Computed values

Calculations on the gas-phase dissociative electron attachment e⁻ + TaCl4(acac) → TaCl4 + acac⁻ (acac: acetylacetonato) with B2GP-PLYP-D3(BJ)//ωB97X-D3(BJ) (remark: not checked against measurements) yield a thermodynamic threshold energy at 0 K of 1.83 eV.
With r2SCAN+rVV10, we obtain for a surface Mo atom (bonded to 10 Mo, and to W of the adsorbate; level with the adsorbate-free surface's top heavy atom; one of 2 alike) beside reacted WCl5 (split into ClW (on Mo) and 4 × Cl (on Mo)) on uncovered (110) face of molybdenum (coverage 0.89 per nm²) (remark: other products may be lower) a lower end of the Mo–Mo bond-length range of 2.66 angstrom, a largest bond length d(Mo–Mo) of 3.20 angstrom and a d(Mo–W_ads) of 2.46 angstrom.